CsK2H6N3 [Cm]; DFT-r2SCAN (remark: doubtful: the cell and its end members may not have kept one structure); ΔE_mix vs. Cm CsH₂N and Cm KH₂N 4.190 meV per atom